Computed values

According to r2SCAN+rVV10, La2ScSi2 (No. 127) has a maximum local magnetic moment of 0.14 Bohr magnetons, a magnetization of 0.04 T and an abs(P(EF)) of 8 %.
According to band alignment in G0W0 (on r2SCAN's bands), the (100) surface of SnS2 (I-42d) has a G₀W₀ ionisation potential (IP) of 7.87 eV and an EA (G0W0, most stable surface) of 4.70 eV. Experiment gives SnS2 (P-3m1) an ionisation energy of 6.54 eV and an electron affinity of 4.24 eV.
At the r2SCAN+rVV10 level, the (100) surface plane of Sr2BeO3 (No. 64) shows a surface energy γ of 1.12 J/m².
At the r2SCAN level, Ni13Pt2 (No. 2) shows a mass density of 10.90 g/cm^3, an energy above the convex hull of competing phases of 91 meV per atom, an atomisation energy per atom of 4.75 eV/atom and a DOS(EF) of 0.94 per eV per atom.
At the r2SCAN level, GdY2Ni9 (R-3m) shows a mass density of 8.44 g/cm^3, an energy above the convex hull of competing phases of 1 meV per atom, an atomisation energy per atom of 4.85 eV/atom and a DOS(EF) of 0.73 per eV per atom.
According to r2SCAN, the (10-11) surface plane of Ca2NiRh3 (No. 166) (no spin) has a surface energy γ of 1.51 J/m².
According to r2SCAN, SrY15Si16 (No. 35) has a volume per atom of 22.0 Å3/atom.
According to an optimally tuned hybrid with spin-orbit coupling, K2Ta4O11 (No. 167) has a calculated bandgap energy of 5.25 eV.
At the r2SCAN+U with independent particles and r2SCAN+U's gap, at 589 nm level, BiZn2FeTi2(PO4)6 (No. 146) (gap: own, wavelength: 589, thickness: 500) shows a n at 589 nm (for ħω < direct Eg) of 2.05 and a refractive-index anisotropy Δn at 589 nm (when below the direct energy gap) of 0.035.
At the r2SCAN+rVV10 level, Zr4CuO2 (No. 63) shows a formation enthalpy of -1.74 eV/atom.
According to r2SCAN, Y2Hf2N3 (No. 166) (no spin) has a formation enthalpy of -1.59 eV/atom.
According to r2SCAN, Mn5Co6Al (Cmmm) has a mean formation energy of a set of vacancies of 1.97 eV.
According to r2SCAN, the (111) surface plane of Pd3Se (No. 63) (slab: large) has an OH adsorption energy (r2SCAN) of 0.46 eV, an OOH adsorption energy (r2SCAN) of 3.62 eV and an OH adsorption energy minus OOH adsorption energy with the r2SCAN meta-GGA functional of -3.158 eV.
At the r2SCAN+rVV10 level, the (101) surface plane of Li2PbGeS4 (No. 121) shows an electron affinity (semilocal DFT) of 2.97 eV and a semilocal IP of 5.53 eV.
According to r2SCAN, HfSnO4 (No. 65) has a formation enthalpy of -2.81 eV/atom.
At the r2SCAN+rVV10 level, CuGeAsS (No. 31) shows a mass density of 5.09 g/cm^3, an energy above the convex hull of competing phases of -15 meV per atom and an atomisation energy per atom of 3.84 eV/atom.
At the an optimally tuned hybrid (PBE-based) level, ZnIn2SnO6 (No. 146) shows a short-range HFX fraction αSR (tuned) of 23.2 % and a spatial spread of the Wannier orbital on which the hybrid functional is tuned of 1.12 Å².
At the r2SCAN level, PbAlO(BO3) (No. 62) shows a surface oxygen vacancy formation energy of 5.74 eV.
According to r2SCAN, PdCu24Al7 (No. 44) has a magnetic moment of 0.00 μB/atom.
At the r2SCAN level, NbO (No. 225) shows a formation enthalpy of -1.41 eV/atom. Experiment gives NbO (NaCl type with ordered vacancies) a formation enthalpy of -419.65 kJ/mol (298.15 K, third-law average of equilibrium studies, high-temperature equilibrium emf).
At the r2SCAN, of the electrons alone, at long wavelengths level, Zn2Ga2O5 (R3m) shows an optical anisotropy Δn of 0.008 and an index of refraction (n) of 2.017.
According to r2SCAN, Bi3AsSe3 (No. 11) has a magnetic moment of 0.00 μB/atom.
At the r2SCAN+rVV10 level, AgPbSbTe3 (No. 44) shows a mass density of 7.56 g/cm^3, an energy above the convex hull of competing phases of 41 meV per atom, an atomisation energy per atom of 2.94 eV/atom and a DOS(EF) of 0.12 per eV per atom.
According to r2SCAN, VRh (No. 65) has a shear modulus of elasticity of 99 GPa and a Young's modulus of 260 GPa.